First-principles data

Calculations on bromine at the selenium position (BrSe) (site 2 of 2) in ordered ZnS₀.₂₅Se₀.₇₅ (space group I-42m) (1 in 12) with mBEEF (remark: doubtful: it includes the strain energy of another functional's geometry) yield a substitution energy of 1.8 eV.

Calculations on PdPtCu₂ (space group P4/mmm) with WC (remark: doubtful: the average over energy may be far from the value at the Fermi level itself, and can even change the other way) yield an electronic DOS in a window of about ±0.4 eV centered on the Fermi energy of 1.156 states/eV per atom.

With mBEEF, we obtain for Rb₃K₃Pd₃SiC₅ (space group P31m) (middle pair) (remark: doubtful: it includes the strain energy of another functional's geometry) an energy of the pair relative to the two isolated defects of 0.941 eV.

With r²SCAN+D3(BJ), we obtain for a neutral indium vacancy defect (VIn) (site 5 of 7) in ordered In₀.₈₇₅Ga₀.₁₂₅Se₀.₈₇₅S₀.₁₂₅ (space group Pm) (32-atom cell) an average displacement of first-nearest-neighbor atoms away from the defect site of -0.515 angstrom and a largest displacement magnitude among host-lattice atoms of 1.173 angstrom.